DFT results

Q: What does HSE06 hybrid DFT give for a K2RbCs3Sb2(11-20) slab in P3m1, #156 (12.3 Å film)?
A: The computed smallest direct gap is 0.633 eV.

Task: estimate the DFT-LDA result for a HgLi2SiSe4(100) slab in I-42m, #121 (5.7 Å film).
Answer: computed E_gap 1.19 eV

Task: estimate the vdW-DF3-opt2 result for Zr2NiGeSi in C2/m.
Answer: computed E_gap 0.00 eV

Q: What does HSE06 hybrid DFT give for a neutral copper vacancy defect (Vac(Cu)) in CuKH2 in I-42d, #122 (32-atom cell, from the pure elements) (remark: doubtful: it includes the strain energy of another functional's geometry)?
A: The formation energy E_f is 1.96 eV.

Task: estimate the HSE06+D3(BJ) result for a substitutional bismuth impurity at the niobium site (Bi(Nb)) in NbHf2S3Te3 in P3m1, #156 (1 in 4).
Answer: substitution energy E_sub 2.10 eV

Q: What does HSE12s give for a ZnRu2O6(100) slab in P4_2/mnm, #136 (9.1 Å film) (remark: doubtful: the run may have ended in a false, metastable or unconverged electronic or spin state)?
A: The density of states within about 0.2 eV of the Fermi energy is 0.266 states/eV per atom.

Task: estimate the sX-LDA result for a sheet of TeS2 in C2 (2 layers).
Answer: E_vac − E_VBM 6.17 eV

Q: What does GGA-PBEsol give for an AlZr6As2(10-10) slab in P-62m, #189 (12.7 Å film)?
A: The density of states within about 0.2 eV of the Fermi energy is 1.016 states/eV per atom.